Calculations on an O atom (in a molecule with no bond to the surface; bonded to C and Sb; accepting an H bond from O; one of 3 alike) of intact adsorbed Sb(OEt)3 on hydroxylated α-cristobalite SiO2(101) (single silanols, 4.9 OH/nm²) (coverage 0.61 per nm²) with r2SCAN+rVV10 yield an internuclear distance of the oxygen-carbon bond of 1.44 angstrom, an internuclear distance of the oxygen-antimony bond of 1.99 angstrom, a H···acceptor distance of the hydrogen bond accepted from O of 1.76 angstrom and a vertical offset Δz from the highest non-H atom of the pre-adsorption surface of 1.7 angstrom.
With r2SCAN+rVV10, we obtain for an O atom (in C5HF6O2; bonded to C; accepting 2 H bonds from O) of reacted hexafluoroacetylacetone (enol) (split into C5HF6O2 (on Hf) and H (on O)) on hydroxylated monoclinic HfO2(001), with 7.6 bridging OH per nm² (coverage 0.95 per nm²) (remark: other products may be lower) an internuclear distance of the oxygen-carbon bond of 1.24 angstrom, a shortest d(H···A) of the accepted O–H···A hydrogen bonds of 1.66 angstrom and a vertical offset Δz from the highest non-H atom of the pre-adsorption surface of 2.1 angstrom.
Calculations on an O atom (in CO; bonded to C; one of 2 alike) of the adsorbed product of the step Co(C5H5)(CO)* → Co(C5H5)* + CO* (earlier: CoCp(CO)2 dissociates at its bond to CO) on clean Cu(111) surface (coverage 1.14 per nm²) with r2SCAN+rVV10 (remark: may be in another magnetic state; the product may have lower forms) yield an internuclear distance of the oxygen-carbon bond of 1.17 angstrom and a vertical offset Δz from the highest non-H atom of the pre-adsorption surface of 2.6 angstrom.
Calculations on an O atom (bonded to C and Ti, and to Ir of the surface; one of 3 alike) of intact adsorbed Ti(OMe)4 on bare Ir(111) (coverage 0.98 per nm²) with r2SCAN+rVV10 yield an internuclear distance of the oxygen-carbon bond of 1.42 angstrom, an internuclear distance of the oxygen-titanium bond of 2.03 angstrom, an O–Ir(surf) bond length of 2.09 angstrom and a vertical offset Δz from the highest non-H atom of the pre-adsorption surface of 2.1 angstrom.
With r2SCAN+rVV10, we obtain for an O atom (bonded to C, and to Ga of the surface) of intact adsorbed acetylacetone (enol) on pristine GaN (10-10) facet (coverage 1.01 per nm²) (remark: at best metastable, as a reacted form is lower) an internuclear distance of the oxygen-carbon bond of 1.28 angstrom, an O–Ga(surf) bond length of 1.94 angstrom and a vertical offset Δz from the highest non-H atom of the pre-adsorption surface of 1.8 angstrom.
Calculations on an O atom (bonded to C; one of 2 alike) of intact adsorbed W(CO)6 on uncovered, distorted (100) face of TaN in its cubic phase (coverage 0.65 per nm²) with r2SCAN+rVV10 (remark: the thin slab distorts; the surface is metastable, as it has a lower form; a lower magnetic state wasn't used) yield an internuclear distance of the oxygen-carbon bond of 1.15 angstrom and a vertical offset Δz from the highest non-H atom of the pre-adsorption surface of 4.6 angstrom.
Calculations on an O atom (in C5MoO5; bonded to C and Mo) of reacted Mo(CO)6 (split into C5MoO5 (on Pd) and CO (on Pd)) on clean Pd(111) surface (coverage 0.95 per nm²) with r2SCAN+rVV10 (remark: other products may be lower) yield an internuclear distance of the oxygen-carbon bond of 1.21 angstrom, an internuclear distance of the oxygen-molybdenum bond of 2.36 angstrom and a vertical offset Δz from the highest non-H atom of the pre-adsorption surface of 2.5 angstrom.
With r2SCAN+rVV10, we obtain for an O atom (bonded to C and Ti, and to Si of the surface; one of 2 alike) of intact adsorbed Ti(OiPr)4 on clean NiSi(010) surface (indexed in Pnma with b as the shortest axis) (coverage 0.44 per nm²) (remark: the thin slab distorts; the surface is metastable, as it has a lower form; partly dissociated, with a bond stretched by over 18%) an internuclear distance of the oxygen-carbon bond of 1.47 angstrom, an internuclear distance of the oxygen-titanium bond of 2.19 angstrom, an O–Si(surf) bond length of 1.76 angstrom and a vertical offset Δz from the highest non-H atom of the pre-adsorption surface of 1.6 angstrom.